First-principles data

Q: What does r²SCAN on r²SCAN+rVV10 geometries give for a P atom (in Cl2P; bonded to 2 Cl, and to Ti of the surface) of reacted PCl3 (split into Cl2P (on Ti) and Cl (on Ti)) on bare TiN (100) substrate (coverage 0.86 per nm²) (remark: other products may be lower)?
A: The ground-state q<sub>Bader</sub>(P) is 0.49 e, the Bader charge on core-ionised P, counting the hole's positive charge is 0.09 e and the screening electrons gained by the adsorbate with the core hole (Bader count, which overstates charge transfer) is 1.04.

Q: What does r2SCAN give for an Au dopant on an In site (AuIn) in ZB indium monophosphide (charge -2, atom: P with 1 Au at 2.42 Å and 3 In at 2.52 Å, 2.4 Å from the defect)?
A: The P Bader charge q (ground state) is -0.61 e and the shift in the QTAIM atomic charge of P from its value in the defect-free crystal is 0.21 e.